Task: estimate the LDA on r2SCAN+rVV10 geometries result for a zero-bias MIM junction of FE Hf0.5Zr0.5O2(001) (Pca2_1) with Mo(110) on both sides (8 cation planes thick, ordered alloy, bcc Mo strained to fit the film, abrupt single-domain model, polarization counted from cubic fluorite, with Ta in place of all the outermost cations and 1/2 O added for each outermost cation at its top interface, polarized away from the top interface) (remark: not checked against measurements).
Answer: electric field across the film thickness (negative when opposing the polarisation) -3.5 MV/cm